First-principles data

crystal	symmetry	case	functional	remark	result
MgO	Fm-3m	B on Mg's site next to interstitial H, charge +2, Cs symmetry, local vibrational mode: the 6th highest of 7	r2SCAN	its lab check passed, but had no case like this	¹¹B→¹⁰B isotope shift of the harmonic frequency for the defect's B atom 21.5 cm-1
diamond (C)	-	B substitutional paired with H in an interstitial position, charge 0, C1 but nearly Cs symmetry, local vibrational mode: the 3rd highest of 3	r2SCAN	-	¹¹B→¹⁰B isotope shift of the harmonic frequency for the defect's B atom 26.8 cm-1
wurtzite BeO	P63mc	interstitial H, charge -1, C3v symmetry, local vibrational mode: the highest of 2, 2-fold degenerate	r2SCAN	-	Δω_harm (H→D at the defect) -580.6 cm-1; harmonic isotopic frequency ratio ω_H/ω_D (D substituted for the H atom of the defect) 1.390
baddeleyite-type HfO₂	-	S substituting for O paired with Sr substituting for Hf, charge +4, at a 3-fold site of O, C1 symmetry, local vibrational mode: the 2nd highest of 3, mainly a stretch of O-S	r2SCAN	its lab check passed, but had no case like this	vibrational isotope shift Δν in the harmonic approximation with the defect's S changed from ³²S to ³⁴S -9.1 cm-1; harmonic isotopic shift on replacing ¹⁶O with ¹⁸O at a site 1.55 Å from the defect's S -27.3 cm-1
Si	-	Au substitutional paired with O in an interstitial position, charge 0, Cs symmetry, local vibrational mode: the highest of 2, an asymmetric Si-O-Si stretch	r2SCAN	-	Δω_harm (¹⁶O → ¹⁸O at the defect O) -49.4 cm-1
2H-MoS₂	-	H in an interstitial position, 2H polytype, at the measured lattice, charge 0, Cs symmetry, local vibrational mode: the highest of 3, mainly a stretch of S-H	r2SCAN	-	Δω_harm (H→D at the defect) -592.7 cm-1; harmonic isotopic frequency ratio ω_H/ω_D (D substituted for the H atom of the defect) 1.396; harmonic frequency shift Δω for ³⁴S substituting for one ³²S at a distance of 1.40 Å from the defect's hydrogen -1.5 cm-1
h-BN	-	Si substituting for B paired with H in an interstitial position, at the measured lattice, charge 0, C3v symmetry, local vibrational mode: the only one, mainly a stretch of Si-H	r2SCAN	-	Δω_harm (H→D at the defect) -716.5 cm-1; harmonic isotopic frequency ratio ω_H/ω_D (D substituted for the H atom of the defect) 1.394; ²⁸Si→³⁰Si isotope shift of the harmonic frequency for one Si atom 1.44 Å from the defect's H -2.2 cm-1
α-quartz SiO₂	#154	C substituting for Si paired with Na in an interstitial position, charge +1, C1 symmetry, local vibrational mode: the highest of 5, in a phonon gap	r2SCAN	its lab check passed, but had no case like this	Δω_harm (¹²C→¹³C at defect C) -5.4 cm-1; Δω_harm (¹⁶O → ¹⁸O at a nearby O site) -12.2 cm-1
GaN	-	H in an interstitial position, charge -1, C3v symmetry, local vibrational mode: the 2nd highest of 2	r2SCAN	-	Δω_harm (H→D at the defect) -333.4 cm-1; harmonic isotopic frequency ratio ω_H/ω_D (D substituted for the H atom of the defect) 1.361
ordered Hf₀.₅Zr₀.₅O₂	#7	C substituting for O paired with H in an interstitial position, polar orthorhombic phase, Hf and Zr in alternate (001) planes, charge +3, at a 3-fold site of O, C1 symmetry, local vibrational mode: the 2nd highest of 5, a bend or wag of H across its bond to C	r2SCAN	the structure may be metastable in r2SCAN	Δω_harm (H→D at the defect) -368.6 cm-1; harmonic isotopic frequency ratio ω_H/ω_D (D substituted for the H atom of the defect) 1.365; Δω_harm (¹²C→¹³C at defect C) -1.1 cm-1
monoclinic ZrO₂	#14	Hf substituting for Zr paired with a native O interstitial, charge +2, C1 symmetry, local vibrational mode: the only one	r2SCAN	its lab check passed, but had no case like this; may lie within the host's longitudinal optical band	Δω_harm (¹⁶O → ¹⁸O at the defect O) -22.9 cm-1
sinoite (Si₂N₂O)	-	H in an interstitial position paired with H in an interstitial position, charge 0, Cs symmetry, local vibrational mode: the only one, mainly a stretch of H-H	r2SCAN	-	change in harmonic vibrational wavenumber upon substituting deuterium for both hydrogen atoms in the defect -1312.6 cm-1; harmonic H/D frequency ratio with both H atoms of the defect replaced by D 1.414
4H-SiC	-	C on the Si site paired with Si on the C site, 4H polytype, charge 0, Cs symmetry, local vibrational mode: the 3rd highest of 4, in a phonon gap	r2SCAN	its lab check passed, but had no case like this	Δω_harm (¹²C→¹³C at defect C) -3.1 cm-1
AlAs	-	H in an interstitial position, charge -1, C2v symmetry, local vibrational mode: the 2nd highest of 4	r2SCAN	the cell may be too small	Δω_harm (H→D at the defect) -294.8 cm-1; harmonic isotopic frequency ratio ω_H/ω_D (D substituted for the H atom of the defect) 1.403
alpha-Al2O3	R-3c	C on Al's site next to N on O's site, charge 0, C1 symmetry, local vibrational mode: the 3rd highest of 3	r2SCAN	its lab check passed, but had no case like this	ν_harm(¹⁵N) − ν_harm(¹⁴N) for isotopic substitution of the defect N -10.2 cm-1; Δω_harm (¹²C→¹³C at defect C) -4.4 cm-1
Ge	-	O substitutional, at the measured lattice, charge 0, C2v symmetry, local vibrational mode: the 2nd highest of 2	r2SCAN	a nearby empty level may soften the modes too much; less sure, as it changed much in a smaller cell	Δω_harm (¹⁶O → ¹⁸O at the defect O) -6.0 cm-1
zinc-blende ZnS	F-43m	Na on Zn's site next to interstitial H, charge 0, C3v symmetry, local vibrational mode: the 6th highest of 8, mostly of atoms other than the defect's H and Na, 2-fold degenerate, in a phonon gap	r2SCAN	its lab check passed, but had no case like this	Δω_harm (H→D at the defect) -8.6 cm-1; harmonic isotopic frequency ratio ω_H/ω_D (D substituted for the H atom of the defect) 1.035
monoclinic Ga₂O₃	-	C substituting for O paired with Ti substituting for Ga, charge -1, at a 4-fold site of O and a 6-fold site of Ga, C1 symmetry, local vibrational mode: the only one	r2SCAN	its lab check passed, but had no case like this	Δω_harm (¹²C→¹³C at defect C) -31.6 cm-1
InP	-	Cd substituting for In paired with O substituting for P, charge 0, C3v symmetry, local vibrational mode: the highest of 2, 2-fold degenerate	r2SCAN	the structure may be metastable in r2SCAN	Δω_harm (¹⁶O → ¹⁸O at the defect O) -19.7 cm-1
HfSiO₄	#141	B substituting for Si paired with H in an interstitial position, charge 0, C1 symmetry, local vibrational mode: the highest of 4, mainly a stretch of O-H	r2SCAN	-	Δω_harm (H→D at the defect) -993.1 cm-1; harmonic isotopic frequency ratio ω_H/ω_D (D substituted for the H atom of the defect) 1.374; harmonic isotopic shift on replacing ¹⁶O with ¹⁸O at a site 0.97 Å from the defect's H -11.7 cm-1
ZnO	-	Al substituting for Zn paired with N substituting for O, charge 0, Cs symmetry, local vibrational mode: the 4th highest of 9	r2SCAN	its lab check passed, but had no case like this	ν_harm(¹⁵N) − ν_harm(¹⁴N) for isotopic substitution of the defect N -1.1 cm-1
zinc-blende Si₀.₅Ge₀.₅	#216	F in an interstitial position paired with O in an interstitial position, an ordered alloy, charge -1, Cs symmetry, local vibrational mode: the 3rd highest of 7 found about its light atoms, mainly a stretch of Si-F	r2SCAN	the defect has a further local mode, which wasn't calculated	Δω_harm (¹⁶O → ¹⁸O at the defect O) -0.9 cm-1; ²⁸Si→³⁰Si isotope shift of the harmonic frequency for one Si atom 1.63 Å from the defect's O -4.5 cm-1
bixbyite In2O3	Ia-3	interstitial H, charge +1, C1 symmetry, local vibrational mode: the 4th highest of 4, mostly of atoms other than the defect's H, in a phonon gap	r2SCAN	its lab check passed, but had no case like this	harmonic isotopic shift on replacing ¹⁶O with ¹⁸O at a site 0.99 Å from the defect's H -10.2 cm-1
InGaZnO₄	#10	N substituting for O, Ga and Zn ordered in rows, charge +4, C1 symmetry, local vibrational mode: the highest of 3 found about its light atoms	r2SCAN	its lab check passed, but had no case like this; further local modes may be missing	ν_harm(¹⁵N) − ν_harm(¹⁴N) for isotopic substitution of the defect N -22.6 cm-1; harmonic isotopic shift on replacing ¹⁶O with ¹⁸O at a site 1.35 Å from the defect's N -17.2 cm-1